Calculated properties

Task: estimate the r²SCAN+U shifted to the HSE06 gap result for rhombohedral Cr3MnNa3O8 [R-3m].
Answer: ordinary refractive index at 589 nm 2.18 and refractive index n in the crystallographic c direction at λ = 589 nm 1.92